We ran r²SCAN on Si₂N₂O in Cmc2₁ (sinoite-type, c < b < a setting, (001)[110] shear, all other stress components relaxed) and found that its frequency of the softest zone-centre optical mode under 26.2% shear strain (negative values denote imaginary modes) is 3.43 THz.

When Ti₂AlC in P6₃/mmc (MAX phase, [21̄1̄0] uniaxial tension, transverse stresses relaxed) is calculated with r²SCAN, the minimum phonon frequency over q-points commensurate with a small supercell at a tensile strain of 20% (excluding acoustic modes at Γ, imaginary given as negative) is 1.83 THz.

We ran r²SCAN on GaSb in F-43m (in tension along [210], other stresses relaxed) and found that its minimum phonon frequency over q-points commensurate with a small supercell at a tensile strain of 20% (excluding acoustic modes at Γ, imaginary given as negative) is 1.48 THz.

We ran r²SCAN on Al3Sc in Pm-3m (L12 structure, under a constant hydrostatic pressure of 8 GPa, in shear on (111) along [11-2], other stresses relaxed, stress and strain counted from the hydrostatic state) and found that its min. phonon freq. (17.5% shear strain, small-supercell q-points, excl. Γ acoustic modes, imaginary if < 0) is 1.63 THz.

When HfN in Fm3̄m (fully relaxed (110)[11̄0] shear deformation) is calculated with r²SCAN, the min. phonon freq. (7% shear strain, small-supercell q-points, excl. Γ acoustic modes, imaginary if < 0) is 2.35 THz.

When BP in F4̄3m (tensile loading in the [100] direction, uniaxial stress state) is calculated with r²SCAN, the minimum phonon frequency over q-points commensurate with a small supercell at a tensile strain of 20% (excluding acoustic modes at Γ, imaginary given as negative) is 6.99 THz and the minimum phonon frequency over q-points commensurate with a small supercell at a tensile strain of 27.5% (excluding acoustic modes at Γ, imaginary given as negative) is 4.67 THz.

We ran r²SCAN on TiO2 in I41/amd (anatase structure, in shear on (010) along [100], other stresses relaxed) (remark: past the first instability in r2SCAN) and found that its min. phonon freq. (17.5% shear strain, small-supercell q-points, excl. Γ acoustic modes, imaginary if < 0) is -0.59 THz, its min. phonon freq. (21% shear strain, small-supercell q-points, excl. Γ acoustic modes, imaginary if < 0) is -2.52 THz and its min. phonon freq. (35% shear strain, small-supercell q-points, excl. Γ acoustic modes, imaginary if < 0) is -5.49 THz.